Calculated properties

With PBEsol on HSE06 geometries, we obtain for a complex of a Li atom occupying an Al lattice site and a N vacancy in w-AlN (charge +2, spin 1/2, about Cs symmetry, nucleus: Al with 4 N at 1.89 to 1.90 Å, 2.87 Å from the atom with the most spin) a ²⁷Al nuclear quadrupole coupling constant (NQCC) of 1.46 MHz and a spin density integrated over the atom's Voronoi cell of -0.002 electrons.
With hybrid DFT (HSE06), we obtain for a complex of a C atom occupying an Al lattice site and a Cl atom occupying an O lattice site in alpha-Al2O3 (R-3c) (charge +1, spin 1/2, about C1 symmetry, nucleus: Al with 6 O at 1.85 to 2.17 Å, 2.8 Å from the atom with the most spin) a ²⁷Al nuclear quadrupole coupling constant (NQCC) of 6.81 MHz, a η_Q of 0.35, a spin density integrated over the atom's Voronoi cell of 0.003 electrons, a s-orbital spin population in the atom's PAW sphere of 0.001 electrons and a spin-up minus spin-down p occupation in the atom's PAW sphere of 0.001 electrons.